ScAl [Pm-3m], B bound to the Sc vacancy, B with 4 Al and 3 Sc neighbors, incl. vacancy formation, μ_B from α-rhombohedral B, μ_Sc from pure Sc
functional: RPBE on rescaled r²SCAN geometries
remark: not checked against measurements; a site further from the vacancy may bind it more
E_sol (no ZPE): 2.39 eV

Mo3Al [Pm-3n], nickel on the aluminum site, element-rich limits at μ_i = μ_i(pure element) or where a vacancy formation energy reaches zero, other compounds neglected
functional: PBEsol on r²SCAN geometries
remark: not checked against measurements
Ni impurity formation energy in the Mo-rich limit, referenced to bulk Ni: 0.13 eV
Ni impurity formation energy in the Al-rich limit, referenced to bulk Ni: 1.09 eV

ZrSi2 [Cmcm], W on Zr's site
functional: r²SCAN
remark: not checked against measurements
W impurity formation energy, referenced to bulk W and bulk Zr: 2.96 eV

cobalt disilicide [Fm-3m], potassium on the silicon site
functional: PBEsol on r²SCAN geometries
remark: not checked against measurements
K impurity formation energy, referenced to bulk K and bulk Si: 6.04 eV

Ta4N5 [I4/m], iridium on the nitrogen site, lowest-energy inequivalent site
functional: PBEsol on r²SCAN geometries
remark: not checked against measurements
heat of solution of iridium (references: bulk Ir, N2): 4.29 eV

an extra Au atom in amorphous Al2O3, charge 0, mean over cells' lowest sites
functional: HSE06 on r²SCAN geometries
remark: not checked against measurements; a learned potential made the glass
dissolution energy with respect to a free Au atom: 0.23 eV

nickel disilicide [Fm-3m], C bound to the Si vacancy, C next to 4 Si, one Ni atom moved from its own site to a site of Si, including the vacancy's formation, C taken from diamond, removed Si referred to the pure element
functional: PBEsol on rescaled r²SCAN geometries
remark: not checked against measurements
E_sol (no ZPE): 3.24 eV

molybdenum monophosphide [P-6m2], manganese interstitial
functional: RPBE on r²SCAN geometries
remark: not checked against measurements
E_sol(Mn) vs. bulk Mn: 3.74 eV